First-principles data

With DFT (r2SCAN), we obtain for a (1 0 0) slab of SiO$_2$ (I$\bar{4}$2d) a surface energy of 1.40 J/m². Experimentally, SiO2 (amorphous, fused silica) has a mean surface energy of 0.3 J/m² (approximate, solid-vapour).

Calculations on VNi$_2$Be (P4/mmm) with DFT (r2SCAN) yield a volume of 10.1 Å³ per atom.